Computed values

r2SCAN predicts that CuAu3Ag3 (No. 44) (remark: doubtful: the cell and its end members may not have kept one structure) has a ΔE_mix vs. Immm Ag6Cu and Immm Au6Cu of -50.56 meV/atom.